First-principles data

ScInSe2 in Amm2, on the lattice of PrInSe2 by GGA-PBEsol => lowest ω_opt(Γ) (< 0 if imaginary) -36.44 cm-1
tetragonal CaCd₂Ag₂ intermetallic in I4/mmm, no. 139, with the lattice vectors of CaAu₂Ag₂ by r²SCAN => avg. NN distance rNN 2.856 angstrom, mean Cd-site bond distance (CN = 9) 2.949 angstrom
Hf2TaN2 in R3m by GGA-PBEsol => product of resistivity and electron mean free path along the c direction 19.44 10⁻¹⁶ Ω m²
CuZn2Al in Pmmn by r²SCAN => electronic DOS in a window of about ±0.2 eV centered on the Fermi energy 0.187 states/eV per atom